Calculations on fergusonite yttrium niobate (C2/c) with HSE06 hybrid DFT (remark: doubtful: it includes the strain energy of another functional's geometry) yield a total-energy difference E − E_I41/a of -4.64 meV atom⁻¹.
Calculations on SrWO4 (strontium tungstate) (P2/c) with DFT (PBEsol) (remark: doubtful) yield a total-energy difference E − E_I41/a of 45.82 meV atom⁻¹.